Computed values

OH-terminated amorphous HfO2 (6.7 OH nm⁻²), N atom (in C8H24N4Ta; bonded to 2 C and Ta; one of 3 alike) of the adsorbed product of the step O-H* + Ta(NMe2)5 → O-Ta(NMe2)4* + HNMe2, coverage 0.84 per nm² | r²SCAN+rVV10 (remark: one small patch, and a learned potential made the glass; the product may have lower forms) | shortest bond length N-C: 1.45 Å | longest bond length N-C: 1.46 Å | bond length N-Ta: 2.02 Å | height above the adsorbate-free surface's top heavy atom: 0.9 Å
pristine AlN (10-10) facet, N atom (bonded to 2 C and Hf, and to Al of the surface; one of 3 alike) of intact adsorbed Hf(NMe2)4, coverage 0.59 per nm² | r²SCAN+rVV10 (remark: partly dissociated, with a bond stretched by over 18%) | shortest bond length N-C: 1.46 Å | longest bond length N-C: 1.47 Å | bond length N-Hf: 2.50 Å | bond length N-Al (to the surface): 1.93 Å | height above the adsorbate-free surface's top heavy atom: 1.9 Å